Simulation summary

Task: estimate the r2SCAN+rVV10 result for Si-doped monoclinic Hf0.5Zr0.5O2 (P21/c) with 6.25% of cation sites substituted (epitaxial constraint: polar phase (111), biaxial strain +1%, orientation of lowest energy for this phase, 1 SQS, Hf15Zr15Si2O64) (remark: the monoclinic phase is strongly distorted).
Answer: mean Bader charge of Si 3.30 e, mean Bader charge of Hf 2.73 e, mean Bader charge of Zr 2.69 e and mean Bader charge of O -1.37 e